DFT results

chalcopyrite ZnSnP2 [I-42d, tetragonal], +0.8% biaxial strain in the (100) plane; PET-OMAD-S+D3(BJ) (machine-learned potential); volume: 21.8 Å^3/atom
Gd2SeO [R-3m]; PBEsol; volume: 18.6 Å^3/atom